DFT results

At the r²SCAN+SOC level, orthorhombic Zr$_4$C$_3$N (Cmmm) shows a D(E) averaged from about 0.2 eV below to about 0.2 eV above E$_F$ of 0.174 states/eV per atom. According to HSE12s, trigonal Pt$_7$Ni$_2$ (P$\bar{3}$1m) (+2.4% biaxial strain in the (11-20) plane, other dimensions held) has a D(E) averaged from about 0.2 eV below to about 0.2 eV above E$_F$ of 0.437 states/eV per atom, a spin polarisation near the Fermi level of -32.46 % and a largest atomic spin magnetic moment of 1.667 Bohr magnetons. At the DFT (PBEsol) level, monoclinic La$_3$YSe$_8$ (Cm) shows a mass per unit volume of 5.678 g/cm^3, an average nearest-neighbor distance of 2.758 Å, an a-axis length of 16.28 Å, a lattice parameter b of 5.285 Å, a c-axis length of 8.239 Å and a ∠(a, c) of the conventional cell of 110.2 degrees. According to r²SCAN+D3(BJ), monoclinic W$_3$MoSO$_7$ (Pm) has a formation energy from the elements of -1.89 eV atom⁻¹. According to WC, TiNbMoCu (F-43m) (+1% biaxial strain in the (001) plane, other dimensions held) has a D(E) averaged from about 0.2 eV below to about 0.2 eV above E$_F$ of 1.015 states/eV per atom and a mean Fermi velocity ⟨v$_F$⟩ of 3.315 10⁵ m/s. At the r2SCAN meta-GGA level, cubic Ti₆IrBi (No. 200) (+0.5% (001) biaxial strain) shows an average volume per atom of 17.0 Å³ per atom. According to EAM (force field), orthorhombic MoNi$_5$ (Cmmm) has a bulk elastic modulus of 162 GPa. According to DFT (PBEsol), trigonal InGa$_5$P$_5$As (P3m1) has an electron band mass of 0.13 m_e.